Simulation summary

With r2SCAN meta-GGA, we obtain for a scandium substitutional on titanium in Mn2TiSnO6 (manganese titanium tin oxide) (R3) (1 in 4) (remark: doubtful: it includes the strain energy of another functional's geometry) a substitution energy of -0.12 eV.

Calculations on a silicon substitutional on aluminum in InAlO3 (indium aluminum oxide) (R3c) (1 in 8) with r²SCAN+SOC yield a substitution energy of 2.99 eV.

Calculations on a phosphorus substitutional on arsenic (5-fold site) in ZrHfAs3Se (Cmm2) (under +3% of biaxial strain in the (110) plane (on the ordered crystal's own axes), 1 in 12) with DFT-LDA yield a substitution energy of 0.00 eV.

Calculations on a tellurium substitutional on iodine in a sheet of YCI (1 in 8) with MACE-MPA-0 (machine-learned potential) yield a substitution energy of 0.97 eV.

Calculations on a bismuth substitutional on tin in Na3Sn intermetallic (I4/mmm) (1 in 8) with r2SCAN meta-GGA yield a substitution energy of -0.91 eV.

Calculations on B substituting for C in NbWAlC (P-6m2) (1 in 8) with DFT (PBE) yield a substitution energy of -0.22 eV.

Calculations on a fluorine substitutional on oxygen (site 3 of 5) in Nb3HfO8 (niobium hafnium oxide) (Immm) (1 in 16) with optB88-vdW (remark: doubtful: it includes the strain energy of another functional's geometry) yield a substitution energy of 0.27 eV.

Calculations on a germanium substitutional on silicon in PdSi (palladium silicide) (P213) (1 in 16) with DFT (PBE) yield a substitution energy of 0.03 eV.

With r²SCAN+SOC, we obtain for a selenium substitutional on phosphorus in Ga2NP (P3m1) (1 in 9) (remark: doubtful: it includes the strain energy of another functional's geometry) a substitution energy of 0.05 eV.

With DFT (PBEsol), we obtain for Ag substituting for Au (next to 5 In and 3 Sb) in Au2In3Sb (R3m) (1 in 8) a substitution energy of 0.50 eV.

Calculations on a bismuth substitutional on lead in rocksalt PbSe (1 in 16) with MACE-MPA-0 (machine-learned potential) yield a substitution energy of 0.52 eV.

With r2SCAN meta-GGA, we obtain for a gallium substitutional on zinc (site 2 of 2) in CdZn2O3 (cadmium zinc oxide) (P21) (1 in 8) a substitution energy of -0.62 eV.

Calculations on a lead substitutional on aluminum in B3 AlP (1 in 16) with r2SCAN meta-GGA (remark: doubtful: it includes the strain energy of another functional's geometry) yield a substitution energy of 2.86 eV.

With r2SCAN meta-GGA, we obtain for a molybdenum substitutional on tantalum in TaAu3S2Te2 (Cmm2) (under -0.8% of biaxial strain in the (010) plane (on the ordered crystal's own axes), 1 in 4) (remark: doubtful: it includes the strain energy of another functional's geometry) a substitution energy of 2.22 eV.

Calculations on an arsenic substitutional on germanium (site 2 of 4) in ordered Sn0.125Si0.375Ge0.5 (P3m1) (1 in 16) with DFT (PBE) (remark: doubtful: it includes the strain energy of another functional's geometry) yield a substitution energy of -0.02 eV.

Calculations on a nitrogen substitutional on carbon (site 2 of 3) in Ti8C5 (titanium carbide) (R-3m) (1 in 10) with r2SCAN meta-GGA yield a substitution energy of -2.09 eV.

With PBE+D3(BJ), we obtain for a carbon substitutional on nitrogen in Al3NO3 (R-3m) (1 in 4) a substitution energy of 5.00 eV.

With DFT (PBEsol), we obtain for a gallium substitutional on tin in ordered Sn0.25Si0.75C (P-43m) (1 in 4) a substitution energy of -0.13 eV.

With PET-MAD-S 1.6 (machine-learned potential), we obtain for a silicon substitutional on aluminum in RuCuAl2 intermetallic (P4/mmm) (1 in 16) a substitution energy of 0.42 eV.

With DFT-LDA, we obtain for an indium substitutional on tin (site 2 of 5) in NaSn2 intermetallic (C2/m) (1 in 16) (remark: doubtful: it includes the strain energy of another functional's geometry) a substitution energy of 0.10 eV.

Calculations on V substituting for Ti in TiTaC2 (Pmmn) (1 in 8) with r2SCAN meta-GGA yield a substitution energy of 1.26 eV.

With r²SCAN+rVV10, we obtain for Bi substituting for Sn in MoSnS4 (P-6m2) (1 in 4) (remark: doubtful: it includes the strain energy of another functional's geometry) a substitution energy of 1.59 eV.

Calculations on Cd substituting for Al (next to 8 Al and 4 W) in W2CoAl5 (P4/mmm) (1 in 20) with MACE-MPA-0 (machine-learned potential) yield a substitution energy of 1.69 eV.

With PET-OMat-S+D3(BJ) (machine-learned potential), we obtain for a niobium substitutional on hafnium (site 1 of 2) in ordered Hf0.75Zr0.25O2 (Amm2) (1 in 6) a substitution energy of 3.98 eV.